Calculated properties

According to DFT-PBEsol, titanium tantalum niobium nitride (TiTa₂Nb₃N₆) (P3m1) (under biaxial strain of -0.8% in the (0001) plane) has a density of states N(E) averaged over approximately EF ± 0.4 eV of 0.294 states/eV per atom, a strain-induced change in total energy of 3.412 meV per atom and an average of the two in-plane principal stresses (tension taken as positive) of -6.346 GPa. At the PET-OMat-S (machine-learned potential) level, YPtSb (F-43m) (+2% biaxial strain in the (001) plane) shows a strain-induced change in total energy of 9.968 meV per atom and an average of the two in-plane principal stresses (tension taken as positive) of 3.230 GPa. According to PBE+D3(BJ), germanium carbide (GeC) (P6₃/mmc) has a volume per atom of 16 Å³/atom. At the DFT-PBEsol level, B₁₂BaSi (P4/mmm) shows a unit-cell parameter a of 4.186 Å, a unit-cell edge length c of 8.353 Å, a volumetric mass density of 3.349 g/cm³ and an avg. NN distance rNN of 1.890 Å. At the r²SCAN+rVV10 level, NbReS₃Se (P3m1) shows a density of states N(E) averaged over approximately EF ± 0.2 eV of 0.698 states/eV per atom. According to WC, indium gallium aluminum oxide (In₂GaAlO₆) (P-6m2) (under biaxial strain of -1.5% in the (0001) plane) has a CBM effective mass of 0.24 mₑ. At the MACE-MPA-0 (machine-learned potential) level, GeSiTaTi (Pmmm) shows a lowest zone-centre optic mode frequency (negative when imaginary) of -36.21 1/cm. At the DFT-PBEsol level, hafnium nickel silicide (Hf₃NiSi₄) (Pm) (under 7.5 GPa pressure) shows an electronic DOS g(EF) of 0.463 states/eV per atom. According to DFT-PBEsol, iron platinum (FePt) (R-3m) has a magnetic moment per atom of 1.6 Bohr magnetons per atom. Measurements on FePt (L1_0, P4/mmm) find a saturation moment per atom of 1.7 μB (approximate value, magnetometry). At the PBE0@PBE level, GeN₈Si₃Zn₄ (P1) shows a calculated minimum vertical band gap of 5.372 eV. At the DFT (LDA) level, titanium tantalum aluminum carbide (Ti₃Ta₃Al₂C₄) (P3m1) ((10-10)-plane biaxial strain: +1%, cell clamped out of plane) shows a calculated band gap Eg of 0.0 eV. According to DFT-PBE, GeO₄Si (P2₁) ((001)-plane biaxial strain: +3%, cell clamped out of plane) has an avg. NN distance rNN of 1.649 Å, a shortest bond length from Si to its first coordination sphere of 1.619 Å and a maximum distance from Si to its first-shell neighbors of 1.639 Å. According to DFT-PBE, Al2PAs (R3m) (+1.2% biaxial strain in the (0001) plane) has an out-of-plane strain normal to (0001) of -0.584 %. According to DFT-PBEsol, barium titanium tantalum oxide (Ba₂TiTaO₆) (P4/mmm) has a density of states N(E) averaged over approximately EF ± 0.2 eV of 0.221 states/eV per atom. According to PET-OMAD-S (machine-learned potential), Y3Sc2AlN6 (P3m1) (remark: without LO-TO splitting) has a highest Γ-point phonon frequency of 636 1/cm. According to PBE0, Sr2BiTaO6 (Pmm2) (on the lattice of Ca2BiTaO6) has a calculated band gap Eg of 3.2 eV. At the MACE-MPA-0 (machine-learned potential) level, intermetallic W₃Re (Immm) (+3% strain applied along the [001] axis) shows a volume per atom of 16 Å³/atom. According to DFT-PBE, gallium aluminum antimonide (GaAlSb₂) (Pmc2₁) (+3.6% shear, axes [100] and [010]) has an avg. NN distance rNN of 2.679 Å, a shortest bond length from Al to its first coordination sphere of 2.679 Å and a maximum distance from Al to its first-shell neighbors of 2.706 Å. At the DFT (LDA) level, LiZnAuSn (F-43m) (at 1.5 GPa) shows a density of states N(E) averaged over approximately EF ± 0.2 eV of 0.216 states/eV per atom and a ⟨vF⟩ of 11.01 10⁵ m/s. At the PET-OMat-S (machine-learned potential) level, antiperovskite Fe₃GaN (Pm-3m) shows a volume per atom of 10 Å³/atom. According to DFT-PBEsol, As₆Ga₇Sb (R3m) has a volume per atom of 23 Å³/atom. According to rVV10, an isolated sheet of GeSb₂Se₂Te₂ (in-plane uniaxial ε = +1%, ⊥ shortest lattice translation) has a CBM effective mass of 0.10 mₑ. According to MACE-MPA-0 (machine-learned potential), sodium bismuthate(V) (NaBiO₃) (R3c) has a lowest zone-centre optic mode frequency (negative when imaginary) of 112.5 1/cm. According to DFT-PBEsol, intermetallic Nb₂Mo₃ (C2/m) (+2% strain applied along the [100] axis) has a density of states N(E) averaged over approximately EF ± 0.2 eV of 0.555 states/eV per atom, a strain-induced change in total energy of 3.804 meV per atom and a uniaxial stress (tension positive) of 3.640 GPa. At the PBEsol+D3 level, gallium(III) phosphide (GaP) shows a calculated band gap Eg of 1.6 eV. In experiments on it, the band gap is 2.25 eV (zincblende, indirect). According to PBE0, copper indium gallium selenide (Cu₃In₂GaSe₆) (P-4m2) (under biaxial strain of +1% in the (001) plane) has a calculated band gap Eg of 1.4 eV. According to PET-OMat-S (machine-learned potential), HfO2 (P42/nmc) (-1% uniaxial strain along [001]) has a strain-induced change in total energy of 0.912 meV per atom and a uniaxial stress (tension positive) of -2.715 GPa. At the DFT (r2SCAN) level, barium cobalt vanadium oxide (Ba₃CoVO₇) (Aea2) shows a magnetic moment per atom of 0.0 Bohr magnetons per atom. According to DFT (LDA), CdPbSSe (Pmm2) has a CBM effective mass of 0.41 mₑ. According to DFT-PBEsol, indium aluminum antimonide (InAl₄Sb₅) (R3m) has a volume per atom of 30 Å³/atom. According to DFT-PBE, lanthanum lutetium oxide (LaLuO₃) (P-3m1) has a heat of formation of -3.5 eV atom⁻¹. At the DFT-PBE level, lithium metathioborate (LiBS₂) (R3m) shows a heat of formation of -0.5 eV atom⁻¹.